Computed values

At the PBEsol level, the (0001) face of rhombohedral LuYO3 in R-3, #148 (9.9 Å film) shows a VBM depth below vacuum of 3.52 eV. At the MS0 level, a neutral N interstitial in MgAu6In in P-6m2 (24-atom cell, from the pure elements) (remark: doubtful: it includes the strain energy of another functional's geometry) shows a ΔEf of 2.55 eV.